Simulation summary

Calculations on the elementary step Ir(CH$_{2}$CCH$_{2}$)(CO)$_{3}$* + * → Ir(CO)$_{3}$* + CH$_{2}$CCH$_{2}$* on Ir(211) with rev-vdW-DF2 (remark: this method missed its lab check) yield an activation energy (E$_{a}$) relative to the adsorbed reactant state of 0.36 eV.
Calculations on the surface reaction Ta((CH$_{3}$)$_{3}$CN)(NH$_{2}$)(ads) → Ta(NH$_{2}$)(ads) + (CH$_{3}$)$_{3}$CN(ads) on N-terminated ε-TaN(10$\bar{1}$1) with r2SCAN+rVV10//rev-vdW-DF2 (remark: the same calculation in rev-vdW-DF2 missed its lab check) yield an activation energy (E$_{a}$) relative to the adsorbed reactant state of 1.19 eV.
Calculations on splitting of chemisorbed SiBr$_{4}$ into adsorbed SiBr$_{3}$ and a bromine adatom on Si-terminated MoSi$_{2}$(112) with the tetragonal structure with optB88-vdW//rev-vdW-DF2 (remark: the same calculation in rev-vdW-DF2 missed its lab check) yield an activation energy (E$_{a}$) relative to the adsorbed reactant state of 0.37 eV and an apparent activation energy relative to the gas-phase reactant of -0.28 eV.
Calculations on the reaction Hf(Cp)* → Hf(cyclo[CCHCHCHCH])* + H* on Si-terminated HfSi(210) (axes b < c < a) with RPBE//rev-vdW-DF2 yield an activation energy (E$_{a}$) relative to the adsorbed reactant state of 1.07 eV.
With r2SCAN+rVV10//rev-vdW-DF2, we obtain for Si$_{2}$H$_{6}$(ads) → 2 SiH$_{3}$(ads) on NbSi$_{2}$(10$\bar{1}$2) with Si termination (remark: the same calculation in rev-vdW-DF2 missed its lab check; it probably has a faster way to split; the saddle is mainly another motion than the bond's breaking) an activation energy (E$_{a}$) relative to the adsorbed reactant state of 0.22 eV and an apparent activation energy relative to the gas-phase reactant of -0.77 eV.
With RPBE//rev-vdW-DF2, we obtain for the bond scission of adsorbed Al(C$_{2}$H$_{5}$)I that gives AlI* and C$_{2}$H$_{5}$* on the Al-terminated (110) surface of Al$_{3}$Ti an activation energy (E$_{a}$) relative to the adsorbed reactant state of 0.50 eV.
With RPBE//rev-vdW-DF2, we obtain for the elementary step CCHCHCHCCHCH$_{2}$CO* + * → CH$_{2}$CHCCHCHCHC* + CO* on Rh(111) an activation energy (E$_{a}$) relative to the adsorbed reactant state of 0.86 eV.
With RPBE//rev-vdW-DF2, we obtain for the elementary step Al(N(CH$_{3}$)$_{2}$)2I* → Al(N(CH$_{3}$)$_{2}$)2* + I* on the Al termination of θ-CuAl$_{2}$(001) an activation energy (E$_{a}$) relative to the adsorbed reactant state of 0.71 eV and an apparent activation energy relative to the gas-phase reactant of -0.62 eV.
Calculations on the reaction Al(C2H5)3I* → Al(C2H5)3* + I* on Al-terminated Al3Ta(110) with RPBE//rev-vdW-DF2 (remark: only an estimate, as no saddle converged) yield an activation energy (E$_{a}$) relative to the adsorbed reactant state of 0.28 eV.
Calculations on the reaction Co(CO)(NO)* → Co(NO)* + CO* on Co(0001) with optB88-vdW//rev-vdW-DF2 (remark: the same calculation in rev-vdW-DF2 missed its lab check; a ligand is bound by another atom than usual) yield an activation energy (E$_{a}$) relative to the adsorbed reactant state of 0.32 eV.
Calculations on the dissociation of adsorbed W((CH$_{3}$)$_{3}$CN)(N(CH$_{3}$)$_{2}$) into W(N(CH$_{3}$)$_{2}$)* and (CH$_{3}$)$_{3}$CN* on W(110) with RPBE//rev-vdW-DF2 (remark: an earlier saddle may be higher; the saddle is mainly another motion than the bond's breaking) yield an activation energy (E$_{a}$) relative to the adsorbed reactant state of 0.79 eV.
Calculations on scission of SiH$_{2}$I* into SiH$_{2}$* and I* on the (011) face of IrSi terminated by Si (axes b < a < c) with optB88-vdW//rev-vdW-DF2 (remark: the same calculation in rev-vdW-DF2 missed its lab check) yield an activation energy (E$_{a}$) relative to the adsorbed reactant state of 0.08 eV.
Calculations on the reaction CH3OH* → CH2OH* + H* on Si-terminated PtSi(011) (axes b < a < c) with r2SCAN+rVV10//rev-vdW-DF2 (remark: the same calculation in rev-vdW-DF2 missed its lab check) yield an activation energy (E$_{a}$) relative to the adsorbed reactant state of 1.58 eV and an apparent activation energy relative to the gas-phase reactant of 0.55 eV.
With r2SCAN+rVV10//rev-vdW-DF2, we obtain for the reaction Ru(hfac)2* → Ru(CF3C(O)CC(CF3)O)(hfac)* + H* on Ru(0001) (hfac: hexafluoroacetylacetonate) (remark: the same calculation in rev-vdW-DF2 missed its lab check) an activation energy (E$_{a}$) relative to the adsorbed reactant state of 1.53 eV.
With rev-vdW-DF2, we obtain for the decomposition of surface-bound SiHBr$_{2}$ to surface-bound SiBr$_{2}$ and hydrogen adatom on Mo(111) (remark: this method missed its lab check; the path may rise further; only an estimate, as no saddle converged; further bonds break past the saddle) an activation energy (E$_{a}$) relative to the adsorbed reactant state of 0.19 eV.
Calculations on SiBrI$_{3}$_ads → SiI$_{3}$_ads + Br_ads on silicon-terminated TaSi$_{2}$(10$\bar{1}$2) with rev-vdW-DF2 (remark: this method missed its lab check; further bonds break past the saddle) yield an activation energy (E$_{a}$) relative to the adsorbed reactant state of 0.10 eV and an apparent activation energy relative to the gas-phase reactant of -0.67 eV.
With rev-vdW-DF2, we obtain for the reaction AlH(Cp)* → AlH* + (Cp)* on Al-terminated γ-TiAl(110) (remark: this method missed its lab check) an activation energy (E$_{a}$) relative to the adsorbed reactant state of 0.49 eV.
With r2SCAN+rVV10//rev-vdW-DF2, we obtain for the reaction (EtCp)* → cyclo[C(CHCH3)CHCHCHCH]* + H* on Al/Ni-terminated NiAl(110) (remark: the same calculation in rev-vdW-DF2 missed its lab check) an activation energy (E$_{a}$) relative to the adsorbed reactant state of 0.82 eV.
With r2SCAN+rVV10//rev-vdW-DF2, we obtain for the reaction SiCl2N(CH3)2* → SiClN(CH3)2* + Cl* on Si/Ti-terminated C54-TiSi2(131) (axes a < b < c) (remark: the same calculation in rev-vdW-DF2 missed its lab check; a reactant or product has no intact minimum) an activation energy (E$_{a}$) relative to the adsorbed reactant state of 0.06 eV.
Calculations on the reaction HiPr-amd* → iPr-amd* + H* on Cu(111) (HiPr-amd: N,N'-diisopropylacetamidine, iPr-amd: N,N'-diisopropylacetamidinate) with optB88-vdW//rev-vdW-DF2 (remark: the same calculation in rev-vdW-DF2 missed its lab check) yield an activation energy (E$_{a}$) relative to the adsorbed reactant state of 1.03 eV and an apparent activation energy relative to the gas-phase reactant of -0.22 eV.
Calculations on the surface reaction CH$_{3}$CH$_{2}$CH$_{3}$_ads → CH$_{3}$CH$_{2}$CH$_{2}$_ads + H_ads on TiN(100), N/Ti termination with RPBE//rev-vdW-DF2 (remark: the reactant is unbound in this method, so this means little) yield an activation energy (E$_{a}$) relative to the adsorbed reactant state of 1.77 eV.
Calculations on CHNH_ads → HCN_ads + H_ads on silicon-terminated NiSi$_{2}$(111) with r2SCAN+rVV10//rev-vdW-DF2 (remark: the same calculation in rev-vdW-DF2 missed its lab check) yield an activation energy (E$_{a}$) relative to the adsorbed reactant state of 1.53 eV.
With r2SCAN+rVV10//rev-vdW-DF2, we obtain for SiI$_{2}$CH$_{2}$CHCH$_{2}$(ads) → SiICH$_{2}$CHCH$_{2}$(ads) + I(ads) on NiSi(010) (Ni/Si termination, b < a < c) (remark: the same calculation in rev-vdW-DF2 missed its lab check) an activation energy (E$_{a}$) relative to the adsorbed reactant state of 0.31 eV.
With rev-vdW-DF2, we obtain for the dissociation of adsorbed Mo(NH$_{3}$)Cl$_{3}$ into adsorbed Mo(NH$_{3}$)Cl$_{2}$ and Cl on Mo/N-terminated β-Mo$_{2}$N(001) (remark: this method missed its lab check) an activation energy (E$_{a}$) relative to the adsorbed reactant state of 0.03 eV.
Calculations on the reaction SiI3OC(CH3)(CHC(CH3)(O))* → acac* + SiI3* on Ru/Si-terminated CsCl-type RuSi(110) (acac: acetylacetonate) with optB88-vdW//rev-vdW-DF2 (remark: the same calculation in rev-vdW-DF2 missed its lab check; a lower, chelated state may have been missed; it probably has a faster way to split; only an estimate, as no saddle converged) yield an activation energy (E$_{a}$) relative to the adsorbed reactant state of 0.68 eV.
Calculations on the reaction Hf(N(CH3)2)(NH3)* → Hf(HN(CH3)2)(NH2)* on Hf/N-terminated HfN(100) with r2SCAN+rVV10//rev-vdW-DF2 (remark: the same calculation in rev-vdW-DF2 missed its lab check; the program warned about an electronic state; further bonds break past the saddle) yield an activation energy (E$_{a}$) relative to the adsorbed reactant state of 0.96 eV.
With rev-vdW-DF2, we obtain for W–Br bond cleavage in adsorbed WBr, leaving W* and Br*, on tetragonal WSi$_{2}$(112) with Si termination (remark: this method missed its lab check) an activation energy (E$_{a}$) relative to the adsorbed reactant state of 1.19 eV.
Calculations on the decomposition of surface-bound CCHNHC to surface-bound CCHNC and hydrogen adatom on Ni(111) with rev-vdW-DF2 (remark: this method missed its lab check) yield an activation energy (E$_{a}$) relative to the adsorbed reactant state of 1.45 eV.
Calculations on the surface reaction AlBr$_{2}$_ads → AlBr_ads + Br_ads on Al$_{3}$Sc(111), Al/Sc termination with r2SCAN+rVV10//rev-vdW-DF2 (remark: the same calculation in rev-vdW-DF2 missed its lab check) yield an activation energy (E$_{a}$) relative to the adsorbed reactant state of 0.12 eV.
With r2SCAN+rVV10//rev-vdW-DF2, we obtain for the surface reaction CH$_{3}$NHCH$_{2}$* → CH$_{3}$NHCH* + H* on the Si-terminated MnP-type RhSi(011) surface (axes b < a < c) (remark: the same calculation in rev-vdW-DF2 missed its lab check) an activation energy (E$_{a}$) relative to the adsorbed reactant state of 0.82 eV.
With rev-vdW-DF2, we obtain for MoBr$_{2}$_ads → MoBr_ads + Br_ads on silicon-terminated Mo$_{3}$Si(110) (remark: this method missed its lab check) an activation energy (E$_{a}$) relative to the adsorbed reactant state of 0.40 eV.
With r2SCAN+rVV10//rev-vdW-DF2, we obtain for the dissociation step *Al(C$_{2}$H$_{5}$)F → *AlF + *C$_{2}$H$_{5}$ on the (110) facet of RhAl terminated by both Al and Rh (remark: the same calculation in rev-vdW-DF2 missed its lab check) an activation energy (E$_{a}$) relative to the adsorbed reactant state of 0.56 eV.